When the As_S defect in BaAl2S2Se2 (Cccm) (1 in every 8 substituted) is calculated with optB86b-vdW, the total spin magnetic moment of the cell is 1.001 μ_B and the maximum spin magnetic moment on a single atom is 0.319 μ_B.
We ran PET-OMat-S (machine-learned potential) on Ti4In3 (P63/m) and found that its C44 is 24.51 GPa, its Poisson's ratio (Voigt–Reuss–Hill average) is 0.355, its aggregate compressional wave velocity VP is 4.418 km/s, its transverse wave speed cT in a polycrystalline solid is 2.095 km/s and its Debye temperature from elastic constants is 261.3 K.